Simulation summary

Ta2NbN3 in No. 8; SCAN; electronic DOS in a window of about ±0.4 eV centered on the Fermi energy 0.062 states/eV per atom
FePd2Co3Ni3 in No. 157; LDA; electronic DOS in a window of about ±0.4 eV centered on the Fermi energy 1.132 states/eV per atom; spin polarization around the Fermi energy -58.90 %; maximum local spin moment 2.684 μ_B
Si7C in No. 215; GFN1-xTB (tight binding); electronic DOS in a window of about ±0.4 eV centered on the Fermi energy 0.214 states/eV per atom; ΔH_mix from the Fd-3m end members C and Si 172.7 meV per atom
Zr3CN2 in No. 164; PBE; electronic DOS in a window of about ±0.4 eV centered on the Fermi energy 0.299 states/eV per atom